First-principles data

Task: estimate the r²SCAN+rVV10 result for the band of the O-H stretch of weakly hydrogen-bonded OH bonded to two Zn (one mode per cell) at the reacting site before the step O-SiH3* + H2O → O-SiH2(OH)* + H2 (earlier: SiH3(NiPr2) binds at O-H and loses NiPr2 as HNiPr2) on InGaZnO4 (amorphous, surface OH: 6.9 nm⁻²) (slab model with a cell area of 1.2 nm²) (remark: not checked against measurements; one small patch, and a learned potential made the glass).
Answer: infrared intensity (per cell, field normal to the surface) 15 km/mol

Task: estimate the DFT (PBEsol) result for a single layer of SnS-type SnGeSeTe with Ge and Se in the upper sublayer and Sn and Te in the lower sublayer (polar input structure, geometry optimized) (remark: not checked against measurements; another form is lower than the polar one).
Answer: lattice constant along the armchair axis 4.526 Å, lattice constant along the zigzag axis 4.176 Å, thickness between its outer atomic planes 2.82 Å, polar displacement of the metals along the armchair axis 0.358 Å, in-plane 2D polarization 304 pC/m and electrostatic potential step (vacuum above minus below) -0.345 V

Q: What does r²SCAN+rVV10 give for an isolated slab with 8 metal-atom layers built from bulk ferroelectric Pca21 Hf0.5Zr0.5O2 in the (011) orientation (polar axis c, Hf and Zr in alternate planes, with 1 × (O added as a peroxide) on each face per 37 Å² cell, faces named by its polarization as cut) (remark: not checked against measurements; the film left that phase as it relaxed, and what it became depends on the search)?
A: The change from the bulk in the spacing between cation layers 1 and 2 (counted from the polarization's positive face) is -35.3 %, the change from the bulk in the spacing between cation layers 2 and 3 (counted from the polarization's positive face) is 39.4 %, the change from the bulk in the spacing between cation layers 3 and 4 (counted from the polarization's positive face) is -28.4 %, the change from the bulk in the spacing between cation layers 4 and 5 (counted from the polarization's positive face) is 34.2 %, the change from the bulk in the spacing between cation layers 5 and 6 (counted from the polarization's positive face) is -28.3 % and the change from the bulk in the spacing between cation layers 6 and 7 (counted from the polarization's positive face) is 39.4 %.

Task: estimate the rev-vdW-DF2 result for bond scission SiH3CH3* → SiH2CH3* + H* on Ni/Si-terminated NiSi(111) bearing 1.9 coadsorbed dimethylaminopropoxide (dmap) per nm² (1.54 nm² cell, dmap: 1-dimethylamino-2-propoxide) (remark: the layer has a lower arrangement that the search missed; the saddle has no imaginary mode on a rigid slab; the barrier may be too low, as DFT didn't follow the whole path).
Answer: Si-H distance in the transition state (breaking bond) 1.87 Å, net Bader charge on the adsorbate in the transition state -0.05 e and zero-point correction to the forward barrier -0.03 eV